Simulation summary

Calculations on an O vacancy with added H and F near the interface of monoclinic HfO2(001) on amorphous SiO2 (0.7 Å into the monoclinic HfO2 from interface 1) with DFT (r2SCAN) (remark: one site in one model; not checked against measurements) yield a passivation reaction energy (negative if exothermic) exchanging atoms with H2 molecules and F2 molecules (Fermi level at mid-gap of monoclinic HfO2) of -5.21 eV and a passivation reaction energy (negative if exothermic) from HF (Fermi level at mid-gap of monoclinic HfO2) of -2.39 eV.